Computed values

1. ZrSrO₃ in C2/m, neutral vacancy on the Sr sublattice, calculated in a cell of 40 atoms: r²SCAN net spin magnetic moment per cell 2.006 Bohr magnetons, largest local spin magnetic moment μ_spin 0.488 Bohr magnetons